{"formula": "W5GeB2", "sg": "I4/mcm", "xc": "r2SCAN meta-GGA", "energy of formation [eV/atom]": -0.1}